Simulation summary

r2SCAN+rVV10 run on β-Si3N4(10-10) with 4.5 NH2/nm² and 4.5 NH/nm², band of the wag of NH2 bonded to Si (mixed with the motion of the slab's own bonds; Si-N stretch of NH2 bonded to Si; 6 modes per cell), 1.3 nm² cell (remark: less sure, as it couples to atoms that were held) finished: contribution of the assigned motion to the band = 63 %
ωB97M-V//PBE0-D3(BJ) run on gas-phase reaction AlMe2Cl + H2O → AlMeCl(OH) + CH4 (remark: not checked against measurements) finished: enthalpy of reaction at 298 K = -137.1 kJ/mol, reaction free energy at 298 K and 1 bar = -132 kJ/mol, reaction free energy at 500 K and 1 bar = -129 kJ/mol, reaction free energy at 700 K and 1 bar = -126 kJ/mol
PBE0-D3(BJ)//ωB97X-D3(BJ) run on gas-phase bond fission of HOI yielding OH + I (remark: not checked against measurements) finished: dissociation energy at 0 K = 1.94 eV
r2SCAN meta-GGA run on Cu self-diffusion along the coincidence interface of Cu(111) with Mo(110), matched at 10:8 surface cells, rotated by 5.3°, Mo strained by 0.3% and -1.7% (remark: this method missed its lab check; an idealized interface) finished: Q = E_f + Em along [-101] (E_f = 0 if no defect must form) = 1.55 eV, Q = E_f + Em along [1-21] (E_f = 0 if no defect must form) = 1.75 eV, change in diffusion activation energy from bulk to boundary (direction of lowest activation energy) = -0.41 eV